DFT results

formula & symmetry & method & a-axis length [Å] & b [Å] & cell length c [Å] & theoretical density [g/cm^3] & average nearest-neighbor distance [Å] & β angle of the conventional unit cell [deg] \\
\hline
Na4ZrCO6 & C2 & DFT-PBE & 11.14 & 6.020 & 6.304 & 2.734 & 1.832 & 123.2 \\